With HSE06 with spin–orbit coupling, we obtain for free holes in orthorhombic NaCu₂NbS₄ (space group Ama2, orthorhombic) a Seebeck coefficient at 600 K (doping 1e+18 per cm³) of 752 μV/K, a Seebeck coefficient at 600 K (doping 1e+19 per cm³) of 553 μV/K, a Seebeck coefficient at 600 K (doping 1e+20 per cm³) of 356 μV/K and a Seebeck coefficient at 600 K (doping 1e+21 per cm³) of 165 μV/K.
Calculations on free holes in rhombohedral In₆TeO₁₂ (space group R3̄, rhombohedral) with r2SCAN with spin–orbit coupling (remark: The holes are so heavy that they may hop rather than move in bands, which the calculation assumes) yield a Seebeck coefficient at 600 K (doping 1e+18 per cm³) of 879 μV/K, a Seebeck coefficient at 600 K (doping 1e+19 per cm³) of 681 μV/K, a Seebeck coefficient at 600 K (doping 1e+20 per cm³) of 483 μV/K and a Seebeck coefficient at 600 K (doping 1e+21 per cm³) of 286 μV/K.
With HSE06 with spin–orbit coupling, we obtain for holes in MgHgZn2S4 (space group I-42m) a Seebeck coefficient at 600 K (doping 1e+18 per cm³) of 696 μV/K, a Seebeck coefficient at 600 K (doping 1e+19 per cm³) of 498 μV/K, a Seebeck coefficient at 600 K (doping 1e+20 per cm³) of 305 μV/K and a Seebeck coefficient at 600 K (doping 1e+21 per cm³) of 140 μV/K.
Calculations on free carriers (electrons) in alpha-Li₃AlH₆ with HSE06 with spin–orbit coupling yield a Seebeck coefficient at 600 K (doping 1e+18 per cm³) of -743 μV/K, a Seebeck coefficient at 600 K (doping 1e+19 per cm³) of -544 μV/K, a Seebeck coefficient at 600 K (doping 1e+20 per cm³) of -347 μV/K and a Seebeck coefficient at 600 K (doping 1e+21 per cm³) of -157 μV/K.
With r2SCAN with spin–orbit coupling, we obtain for free carriers (electrons) in hexagonal RbZnBe₃F₉ (space group P6̄c2, hexagonal) a Seebeck coefficient at 600 K (doping 1e+18 per cm³) of -520 μV/K, a Seebeck coefficient at 600 K (doping 1e+19 per cm³) of -324 μV/K and a Seebeck coefficient at 600 K (doping 1e+20 per cm³) of -145 μV/K.
With r2SCAN with spin–orbit coupling, we obtain for holes in HgTe (space group P3221) (remark: The undoped crystal's own electrons and holes change the coefficient by 10 μV/K or more up to 10¹⁸ per cm³ at 600 K and up to 10¹⁹ at 900 K, and the second set's often at heavier doping and lower temperature too. Those values, of which some even have their sign reversed, hang on the gap, and on giving electrons and holes the same relaxation time. r2SCAN usually makes a gap too narrow. HSE06 gives these bands a gap of 0.89 eV) a Seebeck coefficient at 600 K (doping 1e+18 per cm³) of 557 μV/K, a Seebeck coefficient at 600 K (doping 1e+19 per cm³) of 433 μV/K, a Seebeck coefficient at 600 K (doping 1e+20 per cm³) of 240 μV/K and a Seebeck coefficient at 600 K (doping 1e+21 per cm³) of 88 μV/K.
With r2SCAN with spin–orbit coupling, we obtain for free holes in hexagonal SrHfSi₃O₉ (space group P6̄c2, hexagonal) a Seebeck coefficient at 600 K (doping 1e+18 per cm³) of 767 μV/K, a Seebeck coefficient at 600 K (doping 1e+19 per cm³) of 569 μV/K, a Seebeck coefficient at 600 K (doping 1e+20 per cm³) of 370 μV/K and a Seebeck coefficient at 600 K (doping 1e+21 per cm³) of 174 μV/K.
With r2SCAN with spin–orbit coupling, we obtain for free carriers (electrons) in rhombohedral Y₆TeO₁₂ (space group R3̄, rhombohedral) a Seebeck coefficient at 600 K (doping 1e+18 per cm³) of -573 μV/K, a Seebeck coefficient at 600 K (doping 1e+19 per cm³) of -376 μV/K, a Seebeck coefficient at 600 K (doping 1e+20 per cm³) of -190 μV/K and a Seebeck coefficient at 600 K (doping 1e+21 per cm³) of -61 μV/K.
Calculations on free holes in monoclinic CaGe₂O₅ with r2SCAN with spin–orbit coupling yield a Seebeck coefficient at 600 K (doping 1e+18 per cm³) of 783 μV/K, a Seebeck coefficient at 600 K (doping 1e+19 per cm³) of 585 μV/K, a Seebeck coefficient at 600 K (doping 1e+20 per cm³) of 386 μV/K and a Seebeck coefficient at 600 K (doping 1e+21 per cm³) of 191 μV/K.
With HSE06 with spin–orbit coupling, we obtain for free holes in monoclinic C₂H₆N₄NaO₄P (space group C2/c, monoclinic) (remark: The holes are so heavy that they may hop rather than move in bands, which the calculation assumes) a Seebeck coefficient at 600 K (doping 1e+18 per cm³) of 754 μV/K, a Seebeck coefficient at 600 K (doping 1e+19 per cm³) of 555 μV/K, a Seebeck coefficient at 600 K (doping 1e+20 per cm³) of 356 μV/K and a Seebeck coefficient at 600 K (doping 1e+21 per cm³) of 150 μV/K.
Calculations on free carriers (electrons) in tetragonal Ca₂TiO₄ (space group I4/mmm, tetragonal) with r2SCAN with spin–orbit coupling yield a Seebeck coefficient at 600 K (doping 1e+18 per cm³) of -606 μV/K, a Seebeck coefficient at 600 K (doping 1e+19 per cm³) of -407 μV/K, a Seebeck coefficient at 600 K (doping 1e+20 per cm³) of -210 μV/K and a Seebeck coefficient at 600 K (doping 1e+21 per cm³) of -44 μV/K.
With r2SCAN with spin–orbit coupling, we obtain for holes in Y3ScS6 (space group P21/m) a Seebeck coefficient at 600 K (doping 1e+18 per cm³) of 572 μV/K, a Seebeck coefficient at 600 K (doping 1e+19 per cm³) of 375 μV/K, a Seebeck coefficient at 600 K (doping 1e+20 per cm³) of 182 μV/K and a Seebeck coefficient at 600 K (doping 1e+21 per cm³) of 28 μV/K.